Simulation summary

Compound	Symmetry	Case	Functional	Result
RuPdPt2	P4/mmm	99Ru Mössbauer spectrum	r2SCAN	ruthenium isomer shift referenced to metallic ruthenium -0.24 mm/s; signed quadrupole coupling constant (QCC) of Ru -0.09 mm/s; main component Vzz of the EFG tensor at Ru -1.18 ×10²¹ V/m²; Ru quadrupolar asymmetry parameter ηQ 0.00
Ca4Ag5Si3	Cm	-	r2SCAN	enthalpy of formation -0.40 eV/atom
Ca2PtTe4O10Cl2	P-1, no. 2	-	r2SCAN	avg. Bader charge (Ca) 1.67 e; avg. Bader charge (Pt) 0.88 e; avg. Bader charge (Te) 2.33 e; avg. Bader charge (Cl) -0.69 e; avg. Bader charge (O) -1.21 e
Au4GaSn	C2/m, no. 12	-	r2SCAN	enthalpy of formation -0.05 eV/atom
Ti2TaSb	P4/mmm, no. 123	-	r2SCAN	total spin moment (SOC included) 0.27 μB per formula unit
Ba3MgSb2O9	P-3m1, no. 164	-	r2SCAN	main component Vzz of the EFG tensor at Mg -0.198 ×10²¹ V/m²; Mg quadrupolar asymmetry parameter ηQ 0.00; Mg quadrupolar coupling magnitude 0.955 MHz; maximum magnesium nuclear quadrupole resonance (NQR) frequency 0.286 MHz; main component Vzz of the EFG tensor at Sb 5.40 ×10²¹ V/m²; Sb quadrupolar asymmetry parameter ηQ 0.00
CsTmZnTe3	Cmcm, no. 63	-	r2SCAN+rVV10	elastic modulus c11 58.1 GPa; elastic modulus c12 13.7 GPa; elastic modulus c13 9.1 GPa; elastic modulus c22 29.4 GPa; elastic modulus c23 11.0 GPa; elastic modulus c33 71.4 GPa
Tl2NiPd3Se6	P-3m1, no. 164	-	r2SCAN shifted to the HSE06 gap + SOC	real part of the refractive index at 589 nm with the electric field perpendicular to c 4.04; nc(589 nm) 3.80
C10H13NO4	P-1	-	r2SCAN+rVV10	electron effective mass at 16° from the normal to the bc plane 2.3 m_e; effective mass of electrons at an angle of 16° to the crystallographic b axis 9.3 m_e; electron effective mass perpendicular to the ab plane 47 m_e
CuRhTeO6	C2/c, no. 15	-	r2SCAN+U	ρ × λ (worst axis) 78.4 ×10⁻¹⁶ Ω m²; degree of transport spin polarisation -100 %
TlSbTeSe	R3m, no. 160	-	r2SCAN+rVV10 shifted to the HSE06 gap	real part of the refractive index at 589 nm with the electric field perpendicular to c 6.53; nc(589 nm) 6.61
MgV4O8	Pm, no. 6	-	r2SCAN+U	main component Vzz of the EFG tensor at Mg -2.13 ×10²¹ V/m²; Mg quadrupolar asymmetry parameter ηQ 0.54; Mg quadrupolar coupling magnitude 10.3 MHz; maximum magnesium nuclear quadrupole resonance (NQR) frequency 2.93 MHz
Sr2FeTcO6	I4/m	-	HSE06	computed energy gap for one spin direction 2.76 eV
Mg2GaNbN4	Pmn2_1, no. 31	-	r2SCAN shifted to the HSE06 gap	n (E ∥ a, λ = 589 nm) 2.39; refractive index for 589 nm light polarised parallel to the b-axis 2.31; nc(589 nm) 2.40
chalcopyrite ZnSiN2	-	-	r2SCAN shifted to the HSE06 gap	absorption threshold for vertical transitions at α = 1 μm⁻¹ 4.86 eV; computed E_onset − Eg 0.27 eV; absorption threshold for vertical transitions at α = 10 μm⁻¹ 5.84 eV; absorption coefficient at 589 nm from direct transitions 0.00 per μm; ideal solar cell efficiency for a 0.5 μm thick absorber with direct absorption only 0.0 %
Sr2RhAuC	P4/mmm, no. 123	-	r2SCAN	ρ × λ (worst axis) 66.5 ×10⁻¹⁶ Ω m²